According to transition-state theory on r2SCAN+rVV10, the reaction Si-N + H2 → Si-H + H-N of one molecule with one Si-N bond in Si4O5N2 in the amorphous state (at one 1.84 Å bond picked for a low transition state and for a low product, with the attacked Si bonded to 3 O and 1 N, and the leaving N to 3 Si at angles of 110° and 142° to the bond) (remark: not checked against measurements; a learned potential made the glass; may be several orders of magnitude too high; no tunnelling or back reaction) has a lg k at 25 °C (rate constant k in s⁻¹, reactant molecule already beside the bond) of -3.3 and a decadic logarithm of the rate in s⁻¹, normalised per bond, with the dissolved molecules in equilibrium with 1 bar of gas at 25 °C of -15.6.

According to transition-state theory on r2SCAN+rVV10, the reaction Si-H + H2 → Si-H + H2 of one molecule with one Si-H bond in Si46N32C26H28 model of a-SiCN:H at 21 at% H (at one 1.46 Å bond picked for a low product, with the attacked Si bonded to 1 H, 2 N and 1 C, and the leaving H to 1 Si) (remark: not checked against measurements; the glass is a bond-switching model; other bonds change too; this glass's gap and easiest reactions may be those of defects; may be several orders of magnitude too high; no tunnelling or back reaction) has a lg k at 25 °C (rate constant k in s⁻¹, reactant molecule already beside the bond) of -32.6 and a decadic logarithm of the rate in s⁻¹, normalised per bond, with the dissolved molecules in equilibrium with 1 bar of gas at 25 °C of -33.6.